Simulation summary

r²SCAN molecular dynamics gives one impact of a neutral 25 eV H atom on F/Si(100) at a coverage of 13.5 atoms/nm² (starting from the clean p(2×2) buckled-dimer surface) (incident along the normal, on a line that passes 0.72 Å from F 1.0 Å above the top and 1.81 Å from Si 0.2 Å below the top, slab at 0 K) (remark: one trajectory, not a mean) a nearest approach of the impinging particle to any fluorine atom of 0.77 Å, a nearest approach of the impinging particle to any hydrogen atom of 0.63 Å, a nearest approach of the impinging particle to any silicon atom of 0.78 Å, a maximum E_recoil over all Si atoms of the slab of 1.39 eV and a maximum E_recoil over all F atoms of the slab of 0.08 eV.